DFT results

compound  symmetry  method  elastic constant C13 [GPa]  elastic constant C33 [GPa]  elastic constant C44 [GPa]  Poisson's ratio (Hill average)  longitudinal speed of sound in a polycrystal [km/s]  transverse speed of sound in a polycrystal [km/s]
Zn2STe  I-42d  DFT (LDA)  56.66  88.39  38.22  0.323  4.461  2.282
ZnInPS  R3m  N12  39.78  133.8  29.45  0.292  5.049  2.737